formula	space group	theory	result
FrOH·H2O	Cmc21	DFT-r2SCAN	V_zz at the Fr nucleus -5.41 ×10²¹ V/m²; electric field gradient asymmetry η at the francium nucleus 0.76
C16H12CoN8	P-1	r2SCAN+rVV10	V_zz at the Co nucleus -22.1 ×10²¹ V/m²; electric field gradient asymmetry η at the cobalt nucleus 0.02; abs(C_Q) for Co 225 MHz; highest Co NQR frequency 48.2 MHz
FeGe2PdY	I-4m2	DFT-r2SCAN	V_zz at the Y nucleus -1.58 ×10²¹ V/m²; electric field gradient asymmetry η at the yttrium nucleus 0.26; V_zz at the Fe nucleus -3.96 ×10²¹ V/m²; electric field gradient asymmetry η at the iron nucleus 0.31; V_zz at the Pd nucleus 1.33 ×10²¹ V/m²; electric field gradient asymmetry η at the palladium nucleus 0.35
Cr2MoO8	Cm	r2SCAN+U+rVV10	V_zz at the Mo nucleus 17.4 ×10²¹ V/m²; electric field gradient asymmetry η at the molybdenum nucleus 0.19; abs(C_Q) for Mo 9.24 MHz; highest Mo NQR frequency 2.75 MHz
BaO8SiV2	C2/m	DFT-r2SCAN	V_zz at the Ba nucleus -13.7 ×10²¹ V/m²; electric field gradient asymmetry η at the barium nucleus 0.11; abs(C_Q) for Ba 78.4 MHz; highest Ba NQR frequency 39.3 MHz; V_zz at the V nucleus 0.64 ×10²¹ V/m²; electric field gradient asymmetry η at the vanadium nucleus 0.03
Ge2Ru2Yb	I4/mmm	DFT-r2SCAN	V_zz at the Ru nucleus 5.97 ×10²¹ V/m²; electric field gradient asymmetry η at the ruthenium nucleus 0.03; abs(C_Q) for Ru 66.4 MHz; highest Ru NQR frequency 19.9 MHz; V_zz at the Ge nucleus 7.26 ×10²¹ V/m²; electric field gradient asymmetry η at the germanium nucleus 0.00
gamma-HZr	-	DFT-r2SCAN	V_zz at the Zr nucleus 6.99 ×10²¹ V/m²; electric field gradient asymmetry η at the zirconium nucleus 0.02; abs(C_Q) for Zr 29.7 MHz; highest Zr NQR frequency 8.92 MHz; V_zz at the H nucleus 0.09 ×10²¹ V/m²; electric field gradient asymmetry η at the hydrogen nucleus 0.00
CuNi2Sc3Zn3	P-62m	DFT-r2SCAN	V_zz at the Sc nucleus 1.28 ×10²¹ V/m²; electric field gradient asymmetry η at the scandium nucleus 0.32; abs(C_Q) for Sc 6.79 MHz; highest Sc NQR frequency 1.44 MHz; V_zz at the Ni nucleus 6.00 ×10²¹ V/m²; electric field gradient asymmetry η at the nickel nucleus 0.00
LaNi2GaSn	P4/nmm	DFT-r2SCAN	V_zz at the La nucleus 1.67 ×10²¹ V/m²; electric field gradient asymmetry η at the lanthanum nucleus 0.00; abs(C_Q) for La 8.30 MHz; highest La NQR frequency 1.78 MHz; V_zz at the Ga nucleus -0.44 ×10²¹ V/m²; electric field gradient asymmetry η at the gallium nucleus 0.00
CoIr4Rh5	P4/mmm	DFT-r2SCAN	V_zz at the Co nucleus 3.41 ×10²¹ V/m²; electric field gradient asymmetry η at the cobalt nucleus 0.00; abs(C_Q) for Co 34.6 MHz; highest Co NQR frequency 7.42 MHz
Ga2PSb	P-4m2	r2SCAN+rVV10	V_zz at the Ga nucleus -0.87 ×10²¹ V/m²; electric field gradient asymmetry η at the gallium nucleus 0.24; abs(C_Q) for Ga 3.61 MHz; highest Ga NQR frequency 1.82 MHz; V_zz at the Sb nucleus 4.67 ×10²¹ V/m²; electric field gradient asymmetry η at the antimony nucleus 0.00
C5H6BrClN4	C2/c	r2SCAN+rVV10	V_zz at the Br nucleus 78.9 ×10²¹ V/m²; electric field gradient asymmetry η at the bromine nucleus 0.03; abs(C_Q) for Br 589 MHz; highest Br NQR frequency 294 MHz; V_zz at the Cl nucleus 34.7 ×10²¹ V/m²; electric field gradient asymmetry η at the chlorine nucleus 0.17
Au2NaTe2Tl	P-3m1	r2SCAN+rVV10	V_zz at the Te nucleus -35.6 ×10²¹ V/m²; electric field gradient asymmetry η at the tellurium nucleus 0.00
LaYSb	I4/mmm	r2SCAN+rVV10	V_zz at the Sb nucleus 0.76 ×10²¹ V/m²; electric field gradient asymmetry η at the antimony nucleus 0.00; abs(C_Q) for Sb 10.0 MHz; highest Sb NQR frequency 3.01 MHz
Fe5NbZr4	P4/mmm	DFT-r2SCAN	V_zz at the Nb nucleus -2.44 ×10²¹ V/m²; electric field gradient asymmetry η at the niobium nucleus 0.48; abs(C_Q) for Nb 18.9 MHz; highest Nb NQR frequency 3.08 MHz
Ce3CuSiS7	P63	DFT-r2SCAN	V_zz at the Cu nucleus 7.85 ×10²¹ V/m²; electric field gradient asymmetry η at the copper nucleus 0.00; abs(C_Q) for Cu 41.8 MHz; highest Cu NQR frequency 20.9 MHz; V_zz at the Si nucleus -0.76 ×10²¹ V/m²; electric field gradient asymmetry η at the silicon nucleus 0.00
Ga2NiPt	C2/m	DFT-r2SCAN	V_zz at the Ni nucleus -2.27 ×10²¹ V/m²; electric field gradient asymmetry η at the nickel nucleus 0.58; abs(C_Q) for Ni 8.90 MHz; highest Ni NQR frequency 4.69 MHz
CsH8Rb3Zn2	P-3m1	DFT-r2SCAN	V_zz at the Cs nucleus -13.6 ×10²¹ V/m²; electric field gradient asymmetry η at the cesium nucleus 0.00; abs(C_Q) for Cs 1.13 MHz; highest Cs NQR frequency 0.241 MHz; V_zz at the Zn nucleus 0.049 ×10²¹ V/m²; electric field gradient asymmetry η at the zinc nucleus 0.00
Sb4Sn3Zn	R3m	r2SCAN+rVV10	V_zz at the Zn nucleus 7.95 ×10²¹ V/m²; electric field gradient asymmetry η at the zinc nucleus 0.00; abs(C_Q) for Zn 23.5 MHz; highest Zn NQR frequency 7.04 MHz
Ir2TaTiY	I-4m2	DFT-r2SCAN	V_zz at the Y nucleus 3.68 ×10²¹ V/m²; electric field gradient asymmetry η at the yttrium nucleus 0.00; V_zz at the Ti nucleus 3.95 ×10²¹ V/m²; electric field gradient asymmetry η at the titanium nucleus 0.00; abs(C_Q) for Ti 23.6 MHz; highest Ti NQR frequency 5.06 MHz
C10H10FN2O2V	C2/c	r2SCAN+rVV10	V_zz at the N nucleus -5.78 ×10²¹ V/m²; electric field gradient asymmetry η at the nitrogen nucleus 0.12; abs(C_Q) for N 2.86 MHz; highest N NQR frequency 2.23 MHz; V_zz at the V nucleus 9.81 ×10²¹ V/m²; electric field gradient asymmetry η at the vanadium nucleus 0.09
Cl5Pu2Rb	I4/mcm	r2SCAN+U	V_zz at the Rb nucleus 0.146 ×10²¹ V/m²; electric field gradient asymmetry η at the rubidium nucleus 0.00; abs(C_Q) for Rb 0.470 MHz; highest Rb NQR frequency 0.235 MHz
HIrLaSi	P4/nmm	DFT-r2SCAN	V_zz at the H nucleus -0.05 ×10²¹ V/m²; electric field gradient asymmetry η at the hydrogen nucleus 0.00; abs(C_Q) for H 0.0035 MHz; highest H NQR frequency 0.0026 MHz
Ba2AsSe5	Cm	r2SCAN+rVV10	V_zz at the Ba nucleus 3.05 ×10²¹ V/m²; electric field gradient asymmetry η at the barium nucleus 0.67; abs(C_Q) for Ba 17.4 MHz; highest Ba NQR frequency 9.31 MHz; V_zz at the As nucleus 9.26 ×10²¹ V/m²; electric field gradient asymmetry η at the arsenic nucleus 0.46
Al5MnPd6	Cmmm	DFT-r2SCAN	V_zz at the Mn nucleus 0.23 ×10²¹ V/m²; electric field gradient asymmetry η at the manganese nucleus 0.24; abs(C_Q) for Mn 1.85 MHz; highest Mn NQR frequency 0.547 MHz
OPYZn	P4/nmm	DFT-r2SCAN	V_zz at the P nucleus -0.29 ×10²¹ V/m²; electric field gradient asymmetry η at the phosphorus nucleus 0.00; V_zz at the O nucleus 0.90 ×10²¹ V/m²; electric field gradient asymmetry η at the oxygen nucleus 0.00; abs(C_Q) for O 0.559 MHz; highest O NQR frequency 0.168 MHz
Ga2SSe2	Cc	DFT-r2SCAN	V_zz at the S nucleus -11.0 ×10²¹ V/m²; electric field gradient asymmetry η at the sulfur nucleus 0.09; abs(C_Q) for S 18.5 MHz; highest S NQR frequency 9.28 MHz
GaLaNiRhSb	P4/nmm	DFT-r2SCAN	V_zz at the Ga nucleus -2.42 ×10²¹ V/m²; electric field gradient asymmetry η at the gallium nucleus 0.00; abs(C_Q) for Ga 10.0 MHz; highest Ga NQR frequency 5.01 MHz; V_zz at the Sb nucleus -3.00 ×10²¹ V/m²; electric field gradient asymmetry η at the antimony nucleus 0.00
Cd3Cl3P	P-3m1	r2SCAN+rVV10	V_zz at the P nucleus 2.27 ×10²¹ V/m²; electric field gradient asymmetry η at the phosphorus nucleus 0.00; V_zz at the Cl nucleus 7.36 ×10²¹ V/m²; electric field gradient asymmetry η at the chlorine nucleus 0.98; abs(C_Q) for Cl 14.5 MHz; highest Cl NQR frequency 8.34 MHz
LiCu5I6	P3m1	r2SCAN+rVV10	V_zz at the Li nucleus 0.00 ×10²¹ V/m²
Zr2O(PO4)2	Cmce	DFT-r2SCAN	V_zz at the Zr nucleus -11.8 ×10²¹ V/m²; electric field gradient asymmetry η at the zirconium nucleus 0.13; abs(C_Q) for Zr 50.0 MHz; highest Zr NQR frequency 15.0 MHz; V_zz at the P nucleus 2.64 ×10²¹ V/m²; electric field gradient asymmetry η at the phosphorus nucleus 0.77
BiO6SbSn	P-31c	DFT-r2SCAN	V_zz at the Sb nucleus 4.81 ×10²¹ V/m²; electric field gradient asymmetry η at the antimony nucleus 0.00; abs(C_Q) for Sb 63.2 MHz; highest Sb NQR frequency 19.0 MHz; V_zz at the O nucleus -9.34 ×10²¹ V/m²; electric field gradient asymmetry η at the oxygen nucleus 0.45